First-principles data

r2SCAN+U run on orthorhombic BaLa3Cr3TiO12 [Pmmm, #47] finished: hole effective mass along the a axis = 2.8 m0, hole effective mass along the b axis = 7.2 m0, c-axis hole effective mass = 19 m0
r2SCAN+U run on La3TiO6 [Cmc21] finished: c-axis hole effective mass = 15 m0, hole effective mass along the a axis = 26 m0, hole effective mass along the b axis = 38 m0